| Compound | Symmetry | Theory | Result |
|---|---|---|---|
| AlZrHf$_2$ | P4/mmm, no. 123 | r²SCAN | number of electrons in occupied 5d states per Hf atom 3.1; centre of gravity of the occupied Hf 5d states with respect to the Fermi energy -1.67 eV; number of electrons in occupied 4d states per Zr atom 3.2; centre of gravity of the occupied Zr 4d states with respect to the Fermi energy -1.66 eV; number of electrons in occupied 3p states per Al atom 2.4; centre of gravity of the occupied Al 3p states with respect to the Fermi energy -2.51 eV |
| NbNi4Pd | F-43m | r²SCAN with spin–orbit coupling | spin magnetization 0.13 T |
| NaPuMoO$_8$S | I-4, no. 82 | HSE06 | theoretical bandgap 2.79 eV |
| Cu3AgAu4 | Pmma | r²SCAN | N(E$_F$) 0.26 per eV per atom |
| Sn$_2$Ag$_2$Mg$_2$Sr | R-3m, no. 166 | r²SCAN | N(E$_F$) 0.23 per eV per atom |
| Ga$_2$PtCa$_5$ | I4/mcm, no. 140 | r²SCAN | ratio of absorption cross-section to particle volume for a small sphere suspended in water at wavelengths of 400 to 700 nm 32 μm²/μm³; ratio of absorption cross-section to particle volume for a small sphere suspended in water at wavelengths of 700 to 1350 nm 7.3 μm²/μm³ |
| Na3Pu3TaS8 | R-3m | r²SCAN | cell volume per atom 24.3 Å3/atom |
| SmPm$_3$Na$_4$S$_8$ | R-3m, no. 166 | r²SCAN | cell volume per atom 24.0 Å3/atom |
| InZnSbF$_6$ | P3, no. 143 | r²SCAN+rVV10 | B/G 2.42; longitudinal wave velocity 2.56 km/s; v$_t$ 1.32 km/s; mean sound velocity v$_m$ 1.48 km/s; Debye temperature (Θ$_D$) 174 K; lower limit of lattice thermal conductivity 0.45 W/m·K |
| Au$_8$Ag$_2$Y | C2/m, no. 12 | r²SCAN | number of electrons in occupied 4d states per Y atom 2.3; centre of gravity of the occupied Y 4d states with respect to the Fermi energy -3.45 eV; number of electrons in occupied 4d states per Ag atom 9.9; centre of gravity of the occupied Ag 4d states with respect to the Fermi energy -4.55 eV; number of electrons in occupied 5d states per Au atom 9.7; centre of gravity of the occupied Au 5d states with respect to the Fermi energy -4.48 eV |
| Ba3In2PuO9 | P-3m1 | r²SCAN | magnetization M 0.00 Bohr magnetons per atom |
| dysprosium vanadate | I4$_1$/a, no. 88 | r²SCAN | number of electrons in occupied 5d states per Dy atom 1.1; occupied Dy 5d band centre relative to the VBM -3.07 eV; number of electrons in occupied 3d states per V atom 2.9; occupied V 3d band centre relative to the VBM -3.34 eV; number of electrons in occupied 2p states per O atom 4.8; occupied O 2p band centre relative to the VBM -2.25 eV |
| CdEuB$_5$O$_{10}$ | P2$_1$/c, no. 14 | r²SCAN | first-neighbor distance r(B–O) 1.36 Å; first-neighbor distance r(Cd–O) 2.21 Å; first-neighbor distance r(Eu–O) 2.37 Å |
| MoInF$_6$ | Fm-3m, no. 225 | HSE06 | theoretical E$_g$ (direct) 3.07 eV |
| Pd$_3$BaO$_4$ | Pm-3n, no. 223 | r²SCAN | B/G 2.22; longitudinal wave velocity 5.60 km/s; v$_t$ 2.97 km/s; mean sound velocity v$_m$ 3.32 km/s; Debye temperature (Θ$_D$) 417 K; lower limit of lattice thermal conductivity 1.1 W/m·K |
| Sc2Mg3Ag2 | C2/m | r²SCAN | interband contribution to ε$_2$ at 3 eV 11; interband contribution to ε$_2$ at 5 eV 2.9 |